Formula & Symmetry & Functional & Result & experiment \\
\hline
tetragonal SnAu$_{2}$MgCa & I$\bar{4}$m2 & PBEsol & bulk modulus 71 GPa & - \\
Ta4W2Ti3 & P-3m1 & EAM (force field) & shear modulus (Hill average) 65.64 GPa; Young's modulus (Hill average) 173.7 GPa; elastic constant C11 272.5 GPa; elastic constant C12 120.6 GPa; elastic constant C13 99.96 GPa; elastic constant C33 288.4 GPa & - \\
ZrS3 & P21/m & TM & calculated smallest direct gap 1.288 eV & smallest direct gap = 2.57 eV (ZrSe3 type, single crystal, E perpendicular to b, optical absorption) \\
hexagonal BiSeBr & P6$_{3}$mc & LDA & calculated band gap 1.20 eV & BiSeBr (Pnma): optical gap = 1.54 eV (light polarised E perpendicular to c) \\